Within scalar-relativistic Hartree-Fock, an isolated neutral Li–Sb atom pair (lowest electronic state found, spin-unrestricted) (remark: unlike r2SCAN's) is found to have a net number of unpaired electrons at 1.5 Å of 2.

Within scalar-relativistic ωB97M-V, an isolated pair of neutral Li and I atoms (lowest electronic state found, spin-unrestricted) (remark: unlike r2SCAN's) is found to have a net number of unpaired electrons at 0.1 Å of 0.00.

Within scalar-relativistic MP2, an isolated neutral Si–Tl atom pair (lowest electronic state found, spin-unrestricted) (remark: unlike r2SCAN's) is found to have a net number of unpaired electrons at 2 Å of 1.

an isolated neutral Cl–Nb atom pair (lowest electronic state found, spin-unrestricted) was studied in scalar-relativistic Hartree-Fock (remark: unlike r2SCAN's), where its net number of unpaired electrons at 0.4 Å equals 2, its net number of unpaired electrons at 0.45 Å equals 2, its net number of unpaired electrons at 0.5 Å equals 2, its net number of unpaired electrons at 1 Å equals 2, its net number of unpaired electrons at 1.1 Å equals 6 and its net number of unpaired electrons at 1.3 Å equals 4.

Within scalar-relativistic r2SCAN, an isolated neutral Ti–Kr atom pair (lowest electronic state found, spin-unrestricted) is found to have a net number of unpaired electrons at 0.25 Å of 2, a net number of unpaired electrons at 0.3 Å of 2, a net number of unpaired electrons at 0.35 Å of 2, a net number of unpaired electrons at 0.4 Å of 0.00, a net number of unpaired electrons at 0.45 Å of 0.00 and a net number of unpaired electrons at 0.5 Å of 0.00.

Within scalar-relativistic CCSD(T), an isolated S⁰–S⁰ atom pair (lowest electronic state found, spin-unrestricted) (remark: unlike r2SCAN's) is found to have a net number of unpaired electrons at 0.4 Å of 2, a net number of unpaired electrons at 0.45 Å of 2, a net number of unpaired electrons at 0.5 Å of 2, a net number of unpaired electrons at 0.6 Å of 2 and a net number of unpaired electrons at 0.7 Å of 2.

Within scalar-relativistic Hartree-Fock, an isolated pair of neutral O and Ar atoms (lowest electronic state found, spin-unrestricted) (remark: unlike r2SCAN's) is found to have a net number of unpaired electrons at 0.15 Å of 0.00, a net number of unpaired electrons at 0.2 Å of 0.00, a net number of unpaired electrons at 0.25 Å of 0.00, a net number of unpaired electrons at 0.3 Å of 0.00, a net number of unpaired electrons at 0.35 Å of 0.00 and a net number of unpaired electrons at 1.8 Å of 2.

Within scalar-relativistic Hartree-Fock, an isolated neutral Ga–Zr atom pair (lowest electronic state found, spin-unrestricted) (remark: unlike r2SCAN's) is found to have a net number of unpaired electrons at 0.35 Å of 3, a net number of unpaired electrons at 0.4 Å of 3, a net number of unpaired electrons at 0.7 Å of 5, a net number of unpaired electrons at 0.8 Å of 5, a net number of unpaired electrons at 0.9 Å of 5 and a net number of unpaired electrons at 1.1 Å of 3.